Relaxed structures from a DFT study of a free-standing (01-11) film of 6 cation layers cut from hexagonal (P-3m1) La2O3; indexed on a 3.9 × 3.9 × 6.1 Å cell, 2×1 cell, with 1 × (3 O replaced by 2 N) on each face per 55 Å² cell

They can include metastable forms, forms that only their symmetry keeps from distorting, and reference structures, such as a clean host or a free molecule. Many lattices were held, and may come from another functional. Learned potentials proposed many of the starting structures, and made any amorphous part.

A film (24 La, 4 N and 30 O atoms), relaxed in r2SCAN+rVV10:
58
Lattice="7.8549 0 0 1.9637 6.9654 0 0 0 30.8" pbc="T T F"
O 5.916 0.083 6.986
La 4.159 1.335 7.694
La 7.731 1.387 7.747
O 1.889 3.026 8.046
N 5.944 2.928 8.091
La 7.88 5.011 8.183
La 3.951 4.737 8.449
O 5.79 6.145 8.645
O 2.095 6.133 8.678
O 3.946 1.635 9.959
O 7.87 1.608 10.02
O 7.874 4.765 10.581
La 1.972 2.767 10.662
La 5.917 2.767 10.694
N 3.953 4.694 10.717
La 2.004 6.472 11.121
La 5.882 6.489 11.102
O 5.897 0.603 11.895
O 1.992 0.657 11.878
O 1.938 3.425 12.929
O 5.946 3.412 12.976
La 3.947 4.519 13.639
La 7.868 4.542 13.729
O 5.901 6.324 13.999
O 1.986 6.357 13.988
La 1.963 1.245 14.157
La 5.925 1.242 14.167
O 3.935 2.384 14.789
O 7.88 2.404 14.843
O 3.934 4.978 15.958
O 7.879 4.998 16.011
La 1.996 6.137 16.643
La 5.89 6.14 16.633
O 1.974 1.026 16.813
O 5.913 1.057 16.801
La 3.946 2.84 17.071
La 7.868 2.863 17.161
O 5.868 3.97 17.823
O 2.021 3.958 17.872
O 1.968 6.726 18.922
O 5.918 6.779 18.905
La 1.956 0.911 19.679
La 5.932 0.893 19.698
N 7.862 2.688 20.082
La 1.987 4.616 20.138
La 5.897 4.615 20.106
O 3.941 2.617 20.218
O 7.868 5.748 20.841
O 3.945 5.774 20.78
O 1.865 1.251 22.121
O 6.024 1.238 22.155
La 7.864 2.645 22.351
La 3.935 2.371 22.617
N 5.87 4.454 22.709
O 2.069 4.359 22.754
La 4.083 5.996 23.053
La 7.655 6.048 23.106
O 3.935 0.335 23.814

A film (24 La, 4 N and 30 O atoms), relaxed in r2SCAN+rVV10:
58
Lattice="7.8549 0 0 1.9637 6.9654 0 0 0 30.6" pbc="T T F"
O 1.971 0.063 7.018
La 8.069 1.317 7.721
La 3.787 1.37 7.775
N 2.001 2.911 8.117
O 5.797 3.012 8.071
La 3.936 4.995 8.217
La 7.858 4.72 8.481
O 1.845 6.126 8.675
O 6.005 6.115 8.709
O 3.925 1.595 10.047
O 7.855 1.622 9.982
O 3.93 4.745 10.624
La 1.971 2.752 10.717
La 5.882 2.752 10.691
N 7.859 4.679 10.753
La 1.932 6.476 11.133
La 5.918 6.462 11.157
O 1.948 0.594 11.921
O 5.905 0.649 11.902
O 1.999 3.384 13.001
O 5.849 3.394 12.966
La 3.924 4.52 13.731
La 7.853 4.49 13.668
O 1.953 6.301 13.996
O 5.898 6.339 13.984
La 1.966 1.223 14.181
La 5.882 1.227 14.194
O 7.858 2.365 14.828
O 3.918 2.373 14.877
O 3.948 4.983 16
O 7.828 4.972 15.991
La 1.948 6.106 16.634
La 5.903 6.135 16.67
O 5.901 1.033 16.814
O 1.939 0.997 16.903
La 3.937 2.865 17.161
La 7.836 2.876 17.151
O 1.972 3.952 17.838
O 5.873 3.962 17.925
O 1.943 6.671 18.89
O 5.909 6.768 18.912
La 1.898 0.906 19.491
La 5.952 0.898 19.648
O 3.808 2.72 20.12
N 7.99 2.578 20.161
La 1.944 4.559 20.19
La 5.848 4.677 20.225
O 7.847 5.735 20.849
O 3.916 6.007 20.962
O 5.832 1.278 21.928
La 7.709 2.558 22.547
La 3.973 2.495 22.554
O 2.012 4.062 22.653
N 5.741 4.131 22.739
La 7.821 6.278 23.087
La 3.94 5.956 23.26
O 0.102 0.355 23.515
O 3.773 0.367 23.582

A film (24 La, 4 N and 30 O atoms), relaxed in r2SCAN+rVV10:
58
Lattice="7.8549 0 0 1.9637 6.9654 0 0 0 30.3" pbc="T T F"
O 2.112 0.007 6.989
O 5.782 0.018 7.061
La 3.907 1.385 7.31
La 7.883 1.061 7.486
N 2.107 3.211 7.83
O 5.84 3.281 7.92
La 3.876 4.845 8.019
La 7.996 4.783 8.03
O 2.018 6.062 8.646
O 3.933 1.336 9.607
O 7.857 1.607 9.722
La 2.003 2.665 10.346
La 5.904 2.78 10.382
N 7.719 4.757 10.424
O 4.045 4.619 10.452
La 1.899 6.447 10.928
La 5.952 6.437 11.081
O 1.941 0.581 11.658
O 5.907 0.672 11.681
O 1.987 3.368 12.649
O 5.876 3.381 12.739
La 3.917 4.471 13.418
La 7.873 4.455 13.402
O 5.904 6.356 13.647
O 1.957 6.29 13.741
La 1.96 1.205 13.895
La 5.896 1.237 13.944
O 3.898 2.36 14.595
O 7.888 2.36 14.582
O 3.959 4.979 15.703
O 7.824 4.979 15.718
La 1.961 6.102 16.355
La 5.896 6.134 16.404
O 5.899 1.05 16.558
O 1.952 0.982 16.651
La 3.94 2.867 16.88
La 7.838 2.884 16.897
O 1.981 3.958 17.56
O 5.869 3.972 17.65
O 1.948 6.668 18.618
O 5.915 6.758 18.641
La 1.904 0.902 19.218
La 5.956 0.892 19.371
O 3.812 2.719 19.847
N 7.992 2.584 19.875
La 1.952 4.56 19.917
La 5.854 4.674 19.953
O 7.854 5.732 20.578
O 3.923 6.004 20.692
O 5.839 1.277 21.653
La 3.98 2.493 22.281
La 7.715 2.557 22.268
O 2.016 4.058 22.378
N 5.748 4.128 22.469
La 7.83 6.278 22.813
La 3.95 5.954 22.989
O 0.111 0.357 23.237
O 3.781 0.366 23.311

A film (24 La, 4 N and 30 O atoms), relaxed in r2SCAN+rVV10:
58
Lattice="7.8549 0 0 1.9637 6.9654 0 0 0 30.2" pbc="T T F"
O 1.774 0.021 7
O 5.984 0.066 6.979
La 7.772 1.417 7.245
La 3.894 1.114 7.464
N 5.92 3.246 7.769
O 1.942 3.287 7.868
La 4.03 4.804 7.945
La 7.757 4.879 7.998
O 5.847 6.094 8.606
O 7.832 1.36 9.545
O 3.924 1.647 9.699
La 5.934 2.726 10.307
La 1.905 2.77 10.328
O 3.786 4.729 10.366
N 7.972 4.697 10.405
La 5.904 6.49 10.889
La 1.936 6.44 11.017
O 1.958 0.628 11.625
O 5.887 0.663 11.615
O 5.86 3.414 12.622
O 1.985 3.368 12.672
La 7.848 4.471 13.33
La 3.922 4.489 13.392
O 1.947 6.327 13.593
O 5.892 6.355 13.688
La 1.98 1.234 13.864
La 5.865 1.239 13.878
O 7.849 2.356 14.523
O 3.924 2.393 14.554
O 7.848 4.977 15.645
O 3.923 5.014 15.675
La 1.937 6.136 16.335
La 5.906 6.131 16.321
O 5.881 1.015 16.512
O 1.97 1.042 16.606
La 7.849 2.881 16.807
La 3.924 2.899 16.869
O 1.932 4.001 17.527
O 5.912 3.957 17.577
O 1.96 6.742 18.574
O 5.885 6.707 18.584
La 1.982 0.93 19.181
La 5.868 0.88 19.31
O 7.986 2.641 19.832
N 3.801 2.672 19.794
La 2.013 4.6 19.871
La 5.838 4.644 19.892
O 7.848 5.723 20.5
O 3.94 6.01 20.654
O 5.925 1.276 21.593
La 4.015 2.491 22.201
La 7.742 2.566 22.253
O 1.976 4.083 22.331
N 5.851 4.124 22.429
La 7.879 6.256 22.735
La 4 5.953 22.954
O 3.825 0.338 23.221
O 0.181 0.385 23.199

A film (24 La, 4 N and 30 O atoms), relaxed in r2SCAN+rVV10:
58
Lattice="7.8549 0 0 1.9637 6.9654 0 0 0 30.5" pbc="T T F"
O 5.882 0.079 7.014
La 4.101 1.304 7.695
La 7.685 1.354 7.696
O 1.942 2.969 8.017
N 5.897 2.937 8.059
La 7.846 4.964 8.216
La 3.935 4.677 8.388
O 2.159 6.101 8.602
O 5.686 6.124 8.623
O 3.944 1.642 9.953
O 7.828 1.56 9.965
La 1.913 2.708 10.627
N 7.85 4.775 10.583
La 5.937 2.774 10.668
O 3.921 4.629 10.702
La 1.921 6.431 11.083
La 5.931 6.487 11.095
O 1.956 0.596 11.839
O 5.897 0.641 11.872
O 1.964 3.362 12.89
O 5.884 3.4 12.963
La 7.864 4.503 13.628
La 3.913 4.496 13.652
O 1.966 6.289 13.929
O 5.886 6.338 13.921
La 1.97 1.205 14.107
La 5.88 1.232 14.149
O 3.901 2.372 14.797
O 7.875 2.354 14.794
O 3.936 4.987 15.942
O 7.841 4.968 15.925
La 1.949 6.119 16.597
La 5.9 6.12 16.593
O 5.879 1.015 16.761
O 1.976 1.011 16.864
La 3.929 2.877 17.12
La 7.851 2.864 17.077
O 5.911 3.938 17.847
O 1.939 3.979 17.791
O 1.961 6.734 18.841
O 5.891 6.694 18.849
La 1.986 0.918 19.447
La 5.871 0.87 19.581
O 7.99 2.63 20.099
N 3.802 2.655 20.067
La 2.017 4.587 20.134
La 5.843 4.63 20.158
O 7.852 5.711 20.766
O 3.945 5.997 20.917
O 5.931 1.264 21.861
La 4.018 2.479 22.469
La 7.748 2.555 22.521
O 1.979 4.074 22.596
N 5.857 4.112 22.695
La 7.884 6.243 23.001
La 4.005 5.941 23.218
O 3.829 0.325 23.486
O 0.186 0.373 23.464

A film (24 La, 4 N and 30 O atoms), relaxed in r2SCAN+rVV10:
58
Lattice="7.8549 0 0 1.9637 6.9654 0 0 0 30.5" pbc="T T F"
O 2.064 0.046 7.016
O 7.671 6.963 7.036
La 3.853 1.395 7.283
La 7.828 1.094 7.501
N 1.999 3.223 7.807
O 5.878 3.263 7.906
La 7.964 4.781 7.981
La 3.838 4.858 8.032
O 1.926 6.073 8.641
O 3.913 1.337 9.583
O 7.859 1.625 9.737
La 2.015 2.705 10.342
La 5.839 2.749 10.368
N 4.054 4.681 10.433
O 7.723 4.706 10.402
La 1.986 6.467 10.922
La 5.87 6.416 11.053
O 1.969 0.641 11.651
O 5.892 0.602 11.662
O 1.943 3.397 12.653
O 5.92 3.36 12.709
La 3.924 4.456 13.384
La 7.865 4.476 13.421
O 5.882 6.314 13.648
O 1.974 6.333 13.734
La 1.952 1.215 13.909
La 5.911 1.22 13.904
O 3.922 2.344 14.55
O 7.87 2.375 14.584
O 3.929 4.97 15.703
O 7.862 4.975 15.707
La 1.972 6.124 16.379
La 5.889 6.109 16.362
O 1.967 1.029 16.567
O 5.895 1.016 16.581
La 3.927 2.831 16.851
La 7.864 2.84 16.869
O 5.897 3.941 17.543
O 1.968 3.966 17.603
O 5.886 6.69 18.625
O 1.974 6.741 18.661
La 5.853 0.845 19.404
La 2.008 0.904 19.417
O 7.864 2.706 19.792
La 5.844 4.558 19.835
N 3.934 2.555 19.921
La 2.017 4.628 19.867
O 7.84 5.69 20.544
O 3.956 5.774 20.536
O 1.769 1.232 21.899
O 6.101 1.208 21.875
La 7.851 2.657 22.11
La 3.939 2.369 22.285
N 5.886 4.395 22.441
O 1.985 4.366 22.481
La 4.099 5.979 22.805
La 7.684 6.029 22.803
O 3.939 0.288 23.484
